Compound  Symmetry  System  Method  Complex binding energy (Mg_Hf⁻ + Cuᵢ²⁺ → (Mg_Hf–Cuᵢ)⁺, energy cost of separating the pair) [eV]  Complex binding energy (Mg_Hf²⁻ + Cuᵢ²⁺ → (Mg_Hf–Cuᵢ)⁰, energy cost of separating the pair) [eV]  Complex binding energy (Mg_Hf²⁻ + Cuᵢ⁺ → (Mg_Hf–Cuᵢ)⁻, energy cost of separating the pair) [eV]  Complex binding energy (Mg_Hf²⁻ + Cuᵢ⁻ → (Mg_Hf–Cuᵢ)³⁻, energy cost of separating the pair) [eV]
monoclinic hafnium(IV) oxide  No. 14  complex formed by a magnesium atom occupying a hafnium lattice site and a copper interstitial  DFT (r2SCAN)  2.33  1.85  1.12  0.21